We ran DFT-r2SCAN on BaCoGa<sub>6</sub> [P4/mmm] and found that its energy of formation is -0.3 eV per atom. We ran DFT-r2SCAN on LaEuRu4Si4 [P4/mmm] and found that its nearest neighbours (Ru–Si) is 2.37 Å, its nearest neighbours (Eu–Ru) is 3.25 Å and its nearest neighbours (La–Ru) is 3.27 Å. When Cu<sub>3</sub>AsTe<sub>4</sub> [I-42m] is calculated with r²SCAN+rVV10, the states at Fermi level with spin-orbit coupling is 0.26 per eV per atom. We ran DFT-r2SCAN on Ag<sub>5</sub>PdSe<sub>5</sub> [C2/m] and found that its volume is 21 Å³ per atom.